Hf2ZrIrAu2Al3 [No. 38] by r2SCAN → E_form -0.83 eV per atom
Cr2NiPd9 [P4/mmm] by r2SCAN → mean Bader effective charge Q_B of Cr 1.03 e, mean Bader effective charge Q_B of Ni 0.37 e, mean Bader effective charge Q_B of Pd -0.27 e
ordered NaTa0.5Nb0.5Se2 [No. 187] by r²SCAN shifted to the HSE06 gap → refractive index in the long-wavelength limit 3.34, high-frequency relative permittivity 11.2, refractive index at 589 nm 3.89, long-wavelength Δn 0.795, birefringence value (Δn) at λ = 589 nm 1.561, direct absorption onset at α = 1 μm⁻¹ 1.54 eV
C30H16N4 [No. 2] by r²SCAN+rVV10 → hole effective mass m_h* at 11° from the b* axis 1.7 m₀, hole effective mass m_h* at 10° from [001] 4.3 m₀